Simulation summary

amorphous indium gallium oxide with an atomic In:Ga ratio of 1:2, O atom (neighbours Ga at 1.84 Å (which has 5 O), Ga at 1.87 Å (5 O), In at 2.19 Å (6 O); H at 2.29 Å; 2.29 Å from the defect) at interstitial H (charge 0; as H on metal; nearest metals Ga at 2.0 Å, Ga at 2.7 Å, Ga at 2.8 Å, Ga at 3.0 Å and Ga at 3.1 Å) / HSE06 on r2SCAN geometries (remark: a learned potential made the glass; this form is never the stable one in HSE06) / N_s↑ − N_s↓ in the atom's PAW sphere 0.002 electrons / n_p↑ − n_p↓ within the atomic PAW sphere 0.037 electrons
pair of neutral Zn and Sb atoms in vacuum, lowest-energy spin-unrestricted solution found / scalar-relativistic PBE0 (remark: unlike r2SCAN's) / number of unpaired electrons (n_α − n_β) at r = 0.35 Å 3
aqueous Si–C hydrolysis by H2O in SiC or SiCO modeled as a SiF3-CH2SiH3 cluster, associative route in pure H₂O, 3 explicit waters in addition to the reactants / ωB97M-V/SMD//B3LYP-D4 (remark: this method missed its lab check) / ΔG‡(25 °C, largest rise from reactants or any earlier minimum) 150.2 kJ mol⁻¹ / log10 of the Eyring rate constant per bond (s⁻¹) in pure water at 25 °C -13.5
intermediate species in Si–Ge bond rupture via HF attack on Si(GeH3)2F-GeH3 (a molecular model of SiGe) in aqueous medium, 3 further explicit waters, etchant at 1 mol/L, associative path; at this point: adduct / ωB97M-V/SMD//B3LYP-D4 / Si-Ge Wiberg bond order (bond to the leaving group) 0.95 / IAO net charge q(Si) of the central atom 0.74 e / partial charge on the leaving germanium from intrinsic atomic orbital analysis 0.20 e
melt-quenched amorphous InGaZnO4 (quench rate 3 K/ps), O atom (bonded to 1 In, 2 Ga and 1 Zn at 1.93 to 2.28 Å), quenched structure 3, no defects / LAK on r2SCAN geometries (remark: such values missed their lab check; a learned potential made the glass) / ¹⁷O C_Q 3.20 MHz
AuCu3-type YIn3 (space group Pm-3m), (110) top surface, current in that plane and perpendicular to [001], single crystal with fully diffuse surfaces / r2SCAN + a Boltzmann size-effect model (remark: not checked against measurements; its bulk resistivity comes from a calculation that missed its lab check) / 295 K resistivity of a square nanowire, 5 nm × 5 nm cross-section 33.1 micro-ohm cm / 295 K resistivity of a square nanowire, 10 nm × 10 nm cross-section 23.5 micro-ohm cm / 295 K resistivity of a square nanowire, 20 nm × 20 nm cross-section 18.3 micro-ohm cm
pair of neutral Ti and Ta atoms in vacuum, energies in the center-of-mass system, collision at zero impact parameter, lowest state found / scalar-relativistic LDA (remark: not checked against measurements) / classical turning point at 300 eV 0.832 angstrom / classical turning point at 1000 eV 0.616 angstrom / classical turning point at 3000 eV 0.4422 angstrom
3-atom Cu nanocluster on β-Si3N4(10-10) whose surface holds 4.5 NH2 and 4.5 NH per nm², lowest-energy structure found, unreacted with the surface / PBEsol (remark: the same calculation in r2SCAN+rVV10 missed its lab check; may include a change of the surface itself) / island binding energy per atom with respect to well-separated adatoms (> 0 if bound) 1.15 eV